Calculated properties

triclinic Ir6Ru4Sb11Te9 (P1, #1)
functional: r2SCAN+rVV10
formation enthalpy: -0.38 eV/atom

orthorhombic Ge4O32RhSbSn10 (Fmm2, #42)
functional: DFT-HSE06
formation enthalpy: -1.59 eV/atom

GeNb6O16 (P-1)
functional: DFT-r2SCAN
formation enthalpy: -2.75 eV/atom

rhombohedral KN5Zr4 (R-3m, #166)
functional: DFT-r2SCAN
formation enthalpy: -1.70 eV/atom